{"formula": "bixbyite In2O3", "case": "Mg replacing In paired with Ti replacing In, charge +1, spin 1/2, on the In site with 6 O at a mean 2.18 Å and the In site with 6 O at a mean 2.19 Å, about C1 symmetry, nucleus: In with 5 O at 2.10 to 2.20 Å, 2.63 Å from the atom with the most spin", "xc": "HSE06 hybrid DFT", "remark": "a lower, rearranged state exists; the isotropic part lacks core polarization", "principal ¹¹⁵In hyperfine coupling constant of smallest magnitude [MHz]": -123, "A(¹¹⁵In) principal value (second largest in magnitude) [MHz]": -126, "largest-magnitude principal value of the ¹¹⁵In hyperfine tensor [MHz]": -127}